Simulation summary

Bi2RuFeO6 [Pmm2] by MS2 (remark: doubtful: it includes the strain energy of another functional's geometry) => ΔEf -1.14 eV/atom
tetragonal CdSnO2 [P4/nmm, no. 129], at 1.5 GPa by PBE+D3(BJ) => CBM effective mass 0.62 mₑ
tetragonal Hf4CN [I-4m2, no. 119] by WC => near-Fermi-level density of states (DOS, window half-width ≈ 0.2 eV) 0.393 states/eV per atom
ScSbSeTe2, two-dimensional (2D) nanosheet by LDA (remark: doubtful) => valence band maximum below the vacuum level 5.82 eV
orthorhombic GeSc2Se2Te2 [Imm2, no. 44] by GW (G0W0 from PBE) (remark: doubtful: the step to a band edge, which was taken from another method's bands, may not hold here) => computed Eg 1.08 eV
cubic K2AgNiF6 [Fm-3m, no. 225] by PBE+U => volume 15.2 Å^3/atom
tetragonal Fe5Co2MnNi2 [P4/mmm, no. 123], at 6 GPa by r2SCAN => near-Fermi-level density of states (DOS, window half-width ≈ 0.2 eV) 0.879 states/eV per atom, spin polarization P close to the Fermi level -51.70 %, maximum site-projected spin moment 3.004 Bohr magnetons
Ga4P2AsSb [I-4] by PBE+D3 => computed Eg 0.80 eV